DFT results

Formula; Symmetry; Method; D_calc [g/cc]; E_compound − E_competing phases [meV per atom]; Cohesive energy [eV per atom]; Total DOS at the Fermi energy [per eV per atom]
LaMn2Ge2; I4/mmm, #139; r2SCAN+rVV10; 6.71; -131; 4.52; 0.38